Ag3Co3Sn2 in R3m, No. 160, ISPIN = 1 | TPSS (remark: doubtful: it includes the strain energy of another functional's geometry) | E − E(FM start) 90.97 meV per Co atom
Ba2CoS2Br2 in I4/mmm, no spin | revPBE | E − E(FM start) 395.6 meV per Co atom